Computed values

We ran PBEsol on Sn₅Si₂C (#156) and found that its mean density of states in a window of roughly ±0.2 eV centred on EF is 0.270 states/eV per atom, its shear modulus (VRH average) is 26.05 GPa, its Young's modulus E in the Hill approximation is 67.74 GPa, its C11 is 85.84 GPa, its C12 is 42.04 GPa and its C13 is 32.25 GPa.